Simulation summary

We ran PBEsol on Ir transport along the (10-11)/[1-210] symmetric tilt grain boundary in hexagonal close-packed Ru (remark: the same calculation in r2SCAN missed its lab check) and found that its energy penalty for substitutional occupancy by Ir relative to its most stable state there is 0.00 eV and its relative energy of the substitutional Ir–vacancy pair on Ru sites, referenced to the most stable Ir state there is 2.06 eV.